{"formula": "beta-Ga2O3 (010) (clean surface)", "case": "surface Ga atom (bonded to 5 O, and to O of the adsorbate; 1.6 Å below the adsorbate-free surface's top heavy atom) beside intact adsorbed HCOOH, coverage 0.73 × 10¹⁴ cm⁻²", "xc": "r2SCAN+rVV10", "remark": "the surface is metastable, as it has a lower form; at best metastable, as a reacted form is lower; a bond of the surface opens", "shortest Ga–O bond length [angstrom]": 1.90, "Ga-O bond length (max) [angstrom]": 2.13, "Ga–O(ads) bond length [angstrom]": 2.26}